Computed values

ZnAl [R3̄m] by GGA-PBEsol → bulk resistivity at room temperature 5 μΩ·cm
Na₃WO₃F₃ [R3] by LDA → mean atomic volume 13 Å^3/atom
ordered Ga₁.₅Al₀.₅NSb [Pmm2] by r²SCAN → lowest q = 0 optical phonon frequency ν_opt (minus sign if imaginary) 43.87 1/cm
Na₂Pd₃O₄ [Immm], under uniaxial strain of +1% in the [001] direction by MACE-MPA-0 (machine-learned potential) → mean atomic volume 13 Å^3/atom
RbCdYBr₆ [P312] by GGA-PBEsol → lowest q = 0 optical phonon frequency ν_opt (minus sign if imaginary) 27.75 1/cm, average high-frequency dielectric constant 3.171, directionally averaged long-wavelength refractive index 1.781, optical anisotropy Δn (n_e − n_o) -0.145
ordered In₀.₂Al₀.₈As₀.₂Sb₀.₈ [R3m], lattice fixed to that of GaAl₄AsSb₄ by r²SCAN → lowest q = 0 optical phonon frequency ν_opt (minus sign if imaginary) 34.68 1/cm
KNaLiVTe₄ [I4̄] by LDA (remark: doubtful: the gap is so narrow that the bands may be inverted) → m_e* 0.46 m₀
Fr2KI3 [P-3m1] by mBEEF → calculated E_g 4.4 eV
GaAl3PSb3 [Pm] by LDA → heat of formation -0.2 eV atom⁻¹
Ag2CdSiSeTe3 [Cm], -3.6% biaxial strain in the (100) plane by GGA-PBEsol (remark: without LO-TO splitting) → highest-frequency Γ mode without LO–TO splitting 391 1/cm
Sn₂ZrSe₆ [R3̄], -3.6% biaxial strain parallel to (0001), zero out-of-plane strain by r²SCAN+D3(BJ) → lowest q = 0 optical phonon frequency ν_opt (minus sign if imaginary) 15.96 1/cm
BaIr2BP [I4mm] by SevenNet-l3i5 (machine-learned potential) → stiffness matrix element C44 28.57 GPa, Poisson's ratio (Hill) 0.326, aggregate compressional wave velocity V_P 4.388 km/s, polycrystalline transverse sound velocity 2.232 km/s, Θ_D (elastic) 279.0 K
ordered Hg₀.₈Cd₀.₂Se₀.₄Te₀.₆ [Imm2] by PET-OMat-S (machine-learned potential) → isotropic shear modulus μ (Hill approximation) 13.94 GPa, aggregate Young's modulus Y (VRH) 37.03 GPa, Poisson's ratio (Hill) 0.328, aggregate compressional wave velocity V_P 2.779 km/s, polycrystalline transverse sound velocity 1.406 km/s, Θ_D (elastic) 144.5 K
AuInS₂ [Pmn2₁] by LDA (remark: doubtful: it includes the strain energy of another functional's geometry) → heat of formation -0.3 eV atom⁻¹
TaNiCo [P63/mmc] by RPA@r²SCAN (remark: doubtful: it includes the strain energy of another functional's geometry) → heat of formation -0.1 eV atom⁻¹
KInH₂ [Cmcm] by GGA-PBEsol → bulk modulus K 16 GPa
Al₃As₂Sb [P3m1], at 4 GPa by LDA → calculated smallest valence-to-conduction band gap at the same k-point 0.378 eV
CdHg₂Zn₃Te₆ [Pmm2] by r²SCAN → heat of formation -0.4 eV atom⁻¹
KLaTe2 [R-3m] by r²SCAN → calculated E_g 2.0 eV
Pd₂In₃ [P3̄m1], under uniaxial strain of +1% in the [112̄0] direction by HISS → calculated E_g 0.0 eV
ScTiRu [P6̄2m] by HSE → stiffness matrix element C33 156.2 GPa, stiffness matrix element C44 30.39 GPa, Poisson's ratio (Hill) 0.409, aggregate compressional wave velocity V_P 5.256 km/s, polycrystalline transverse sound velocity 2.061 km/s, Θ_D (elastic) 266.9 K
AgRhGeS₄ [Imma] by PET-OMAD-S (machine-learned potential) → bulk modulus K 93 GPa
Cs₂Te₅ [C2/m] by r²SCAN → mean atomic volume 44 Å^3/atom
selenium trioxide (SeO₃) [Pnna] by r²SCAN → calculated density 5.047 g/cm3, average distance from each atom to its closest neighbor 1.784 angstrom, a-axis lattice constant 4.713 angstrom, unit-cell edge length b 4.533 angstrom, cell length c 7.821 angstrom, average distance from the Se site to its 6 nearest neighbors 1.817 angstrom [measured: SeO3 (P-421c): density 3.44 g/cm³]